Simulation summary

We ran HSE06 on r2SCAN geometries on a Zn atom (neighbours O at 1.86, 1.92, 2.08 and 2.09 Å; nearest metal Zn at 2.89 Å; 2.42 Å from the defect) at interstitial H (charge +1; as a hydroxyl; nearest metals Zn at 2.4 Å, Zn at 2.4 Å, Zn at 2.4 Å, Ga at 2.4 Å and In at 2.7 Å) in low-density non-crystalline InGaZnO4 (mass density 5.53 g/cm³) (remark: such values missed their lab check; a learned potential made the glass) and found that its ⁶⁷Zn NQCC (C_Q) is -36.9 MHz and its electric-field-gradient (EFG) asymmetry η is 0.20.